Task: estimate the DFT-PBE result for Rb₄ZrSe₄ in P4̄3m (biaxial ε_∥ = +1%, (110) plane).
Answer: mean electron effective mass 0.45 m_e